formula  space group  functional  result
SnMg6Ba2Si2  Cm  GGA-PBEsol  formation energy -0.3 eV per atom
CuCd6  R-3  SevenNet-l3i5 (machine-learned potential)  bulk modulus 48 GPa